Simulation summary

[r²SCAN] Au6GaSn2 in C2/m: avg. Bader charge (Au) = -0.40 e, avg. Bader charge (Ga) = 0.78 e, avg. Bader charge (Sn) = 0.80 e
[r2SCAN+rVV10] OPoZr in P4/nmm, tetragonal: avg. Bader charge (Zr) = 2.21 e, avg. Bader charge (Po) = -0.85 e, avg. Bader charge (O) = -1.36 e